Computed values

formula  symmetry  measured  method  remark  energy of formation [eV/atom]
InGa₃P₂Sb₂  Pm  -  HSE  -  -0.25
Cd₃Zn₂Te₅  I4̄m2  -  r²SCAN  -  -0.55
Mg₃GeO  Pm3̄m  -  GGA-PBEsol  -  -1.12
CdZnSeTe  P3m1  -  PET-OMat-S (machine-learned potential)  -  -0.53
Cd₃Hg₂Te₅  R3m  -  WC  -  -0.25
PtNiGe₂Si₂  R3̄m  -  SevenNet-0 (machine-learned potential)  -  -0.34
ScInN2  Pmmn  -  PET-OMAD-S (machine-learned potential)  -  -0.94
RaSnO₃  Pm3̄m  -  r²SCAN  -  -2.37
scheelite calcium wolframate  -  formation enthalpy = -1645.2 kJ/mol, or -2.8419 eV/atom (scheelite, 298.15 K)  LDA  doubtful: it includes the strain energy of another functional's geometry  -2.97
PbCd₃Se₂S₂  C2  -  LDA  -  -0.51
Ta3Ti2  I4/mmm  -  r²SCAN  -  0.11
CdAlSiN₃  P2₁  -  vdW-DF-cx  doubtful: it includes the strain energy of another functional's geometry  -0.99
Zr₃Mn₃Co₃SiGe₂  Imm2  -  r²SCAN  -  -0.22
TiNbSe4  P-3m1  -  MS-PBEl  doubtful: it includes the strain energy of another functional's geometry  -0.95
Ag₃NO₃Se  R3c  -  MACE-MPA-0 (machine-learned potential)  -  -0.15
ZrPtSn  F4̄3m  -  HSE  doubtful: it includes the strain energy of another functional's geometry  -1.24
SrAl₂S₂Se₂  Cccm  -  rev-vdW-DF2  doubtful: it includes the strain energy of another functional's geometry  -1.48
Ca₃TaN₃  Cmcm  -  LDA  doubtful: it includes the strain energy of another functional's geometry  -1.35
Sc₅RuAl₄  P4/mmm  -  PET-MAD-S 1.6 (machine-learned potential)  -  -0.55
Hg₃STe₂  Cmc2₁  -  vdW-DF-C09  -  -0.18
InZr₆Al  P4/mmm  -  PET-OMat-S (machine-learned potential)  -  -0.28
K₂MnCl₄Br₂  I4/mmm  -  rSCAN  doubtful: it includes the strain energy of another functional's geometry  -1.60
ScGeIO₆  P312  -  GGA-PBEsol  -  -1.39
WIn₂BiO₈  Cmmm  -  r²SCAN  -  -1.78